DFT results

Sc2Gd2Ge2C in I4/mmm by DFT (r2SCAN) → 4p orbital population per Ge atom (occupied states) 3.3, occupied Ge 4p band centre relative to E_F -2.05 eV, 2p orbital population per C atom (occupied states) 3.4, occupied C 2p band centre relative to E_F -2.59 eV
SnCe2H2 in I4/mmm by DFT (r2SCAN) → 5d orbital population per Ce atom (occupied states) 2.1, occupied Ce 5d band centre relative to E_F -2.68 eV, 4f orbital population per Ce atom (occupied states) 1.2, occupied Ce 4f band centre relative to E_F -0.48 eV, 5s orbital population per Sn atom (occupied states) 1.4, occupied Sn 5s band centre relative to E_F -6.98 eV
beta-USi2 in P6/mmm by DFT (r2SCAN) → 6d orbital population per U atom (occupied states) 2.9, occupied U 6d band centre relative to E_F -3.35 eV, 5f orbital population per U atom (occupied states) 3.0, occupied U 5f band centre relative to E_F -0.69 eV, 3p orbital population per Si atom (occupied states) 2.6, occupied Si 3p band centre relative to E_F -4.14 eV
PbHF5 in C2/c by r2SCAN+rVV10 → 2p orbital population per F atom (occupied states) 5.5, centre of gravity of the occupied F 2p states with respect to the top of the valence band -1.39 eV